Computed values

Q: What does r2SCAN+SOC give for rhombohedral Pd2RbS3 (R-3m)?
A: The valence-band spin splitting is 0.00 meV, the k-linear spin-splitting coefficient of the valence band is 0.00 eV Å, the spin-orbit-induced spin splitting in the conduction band is 0.00 meV and the spin-splitting coefficient α_CB is 0.00 eV Å.